DFT results

| Compound | Space group | Method | Stiffness matrix element C44 [GPa] |
|---|---|---|---|
| GaAl2PAs2 | I-4m2, #119 | PET-MAD-S 1.6 (machine-learned potential) | 54.78 |